First-principles data

Formula & Symmetry & Case & Theory & Surface energy [J/m²] \\
\hline
(110) BaY₂PtO₅ surface & P4/mbm & - & r²SCAN & 1.47 \\
CsRaPt4 & F-43m & (110) surface & r2SCAN+rVV10 & 1.04 \\